Simulation summary

When the (101) surface of K2MgCl4 [I4/mmm] (ending in half a plane of Cl over K) is calculated with r2SCAN+rVV10, the surface energy γ is 0.3 J m-2.